Calculated properties

uncovered (010) surface of beta-phase Ga2O3, etch step CHF3(g) → CF2 (near the surface, with no covalent bond to it) + F (on 2 Ga) + H (on 1 O) (CHF3 breaking its C-F bond), 1.37 nm² cell by transition-state theory on HSE06-D3(BJ)//r2SCAN+rVV10 (remark: not checked against measurements; other bonds change too; the surface is metastable, as it has a lower form) → log10 of the rate of crossing the barrier in s⁻¹ (from the gas at 1 Torr, per free site, 25 °C) -3.0, log10 of the rate of crossing the barrier in s⁻¹ (from the gas at 1 Torr, per free site, 250 °C) -1.0, log10 of the rate of crossing the barrier in s⁻¹ (from the gas at 1 Torr, per free site, 600 °C) 0.3, log10 of the rate constant of crossing the barrier in s⁻¹ (from the adsorbed state, 25 °C) -0.4, log10 of the rate constant of crossing the barrier in s⁻¹ (from the adsorbed state, 250 °C) 5.2, log10 of the rate constant of crossing the barrier in s⁻¹ (from the adsorbed state, 600 °C) 8.2
alpha-quartz silica (space group P3221), S_O–Zr_Si center, net spin 1 μB at charge +3 and 0 μB at charge +2, in a metastable form at charge +3 by DD-r2SCAN (remark: it has rearranged away from the named sites; an unsure charge correction; such values missed their lab check) → emission width at 0 K (electron capture at charge +3) 0.66 eV
4H-silicon carbide, B_C–Cl_C center, in its lowest form at each charge by HSE06 (remark: not checked against measurements) → relaxation volume (charge +1, Fermi level at the valence band top) 15.8 Å³, relaxation volume (charge +1, Fermi level at the conduction band bottom) 16.2 Å³, slope of the formation energy with tensile biaxial strain in the (001) plane (charge +1, Fermi level at the valence band top) -443 meV/%, slope of the formation energy with tensile strain under uniaxial stress along [100] (charge +1, Fermi level at the valence band top, minimum over orientations) -177 meV/%, slope of the formation energy with tensile strain under uniaxial stress along [100] (charge +1, Fermi level at the valence band top, maximum over orientations) -172 meV/%
silicon-I, Au_Si–Cr_i center, charge -1, spin 2, about Cs symmetry, nucleus: Au with 4 Si at 2.32 to 2.48 Å and 1 Cr at 2.59 Å, part of the defect, 2.59 Å from the atom with the most spin by r2SCAN on HSE06 geometries (remark: transition-metal guests' couplings missed their lab check; sensitive to the k-mesh; rough, as it's sensitive to the k-mesh) → isotropic ¹⁹⁷Au hyperfine coupling a 12.7 MHz, axial ¹⁹⁷Au hyperfine coupling b (A∥ = a + 2b) -2.21 MHz
reaction NiCp(NO)* → Ni(cyclo[CCHCHCHCH])(NO)* + H* on Si-terminated NiSi2(111) precovered with 2.6 N(CH3)2 per nm², 1.15 nm² cell by RPBE//rev-vdW-DF2 (remark: the barrier may be too low, as DFT didn't follow the whole path; it binds differently on the clean surface) → energy of the transition state less that on the clean surface, both relative to the gas 1.26 eV
C_3≡Si• defect near the interface of SiO2 on the polar faces of 4H-SiC, 0.8 Å into the 4H-SiC from interface 1, the Si face, (0001), of 4H-SiC against SiO2, total charge 0, reaction: Si-H + H′2 → Si-H′ + HH′ by r²SCAN (remark: one path at one site in one model; an end point may not be fully relaxed; the products have a lower arrangement; the same calculation in HSE06 missed its lab check) → energy of the final state relative to the neutral passivated site alone and H2 in the gas 0.13 eV
(0001) surface of titanium carrying 0.8 I per nm² on the terrace, etch step *TiI3 + *I → TiI4(g) (the Ti is an adatom, and takes I from the terrace), 1.19 nm² cell by r2SCAN+rVV10 (remark: r2SCAN+rVV10's magnetism here may be an artefact) → zero-point correction to the activation barrier -0.01 eV, zero-point correction to the reaction energy (to the separated products) 0.00 eV
amorphous In-Zn mixed oxide with a molar In-to-Zn ratio of 2:1, O atom (bonded to 2 In and 2 Zn; 3.32 Å from the defect) at an O vacancy (charge +2; the missing O was bonded to 4 In; nearest metals In at 2.1 Å, In at 2.3 Å, In at 2.5 Å, In at 2.6 Å and In at 3.3 Å) by HSE06 on r2SCAN geometries (remark: such values missed their lab check; a learned potential made the glass) → quadrupole coupling C_Q of ¹⁷O 2.92 MHz
Ti-doped antipolar orthorhombic Pbca HfO2 with 12.5% of the cation sites occupied by Ti, clamped to the polar phase's (001) plane at 0% biaxial strain, in its own lowest orientation, one quasi-random Hf28Ti4O64 cell by PBEsol (remark: not checked against measurements) → energy relative to the polar Pca21 film -10.3 meV per formula unit
AlP (F-43m) with C replacing 1.56% of the P atoms (3.8×10²⁰ cm⁻³), periodic array of neutral dopants, at the undoped r2SCAN lattice, no spin-orbit coupling by r²SCAN (remark: the same calculation in HSE06 missed its lab check) → optical effective mass (undoped host with as many holes in rigid bands) 0.627 m_e, unscreened plasma energy (undoped host with as many holes in rigid bands) 0.914 eV
silicon-rich hydrogenated amorphous silicon nitride (SiN:H) with 13% H (modelled as Si52N56H16), one He atom by rev-vdW-DF2 on r2SCAN+rVV10 geometries (remark: not checked against measurements; the glass is a bond-switching model) → solution energy at the lowest site (from the free gas, negative if bound, median over 5 cells) -0.03 eV
aqueous-phase scission of the silicon–oxygen bond in Si(OH)3-OSi(OH)3 (a molecular model for SiO2) by H3PO4, 2 further explicit waters, etchant at 1 mol/L, associative path by ωB97M-V/C-PCM//B3LYP-D4 (remark: this method missed its lab check; the change with temperature is unreliable) → log10 of the Eyring rate per bond in s⁻¹ (80 °C, 1 mol/L of etchant) 1.8, log10 of the Eyring rate per bond in s⁻¹ (160 °C, 1 mol/L of etchant) 2.0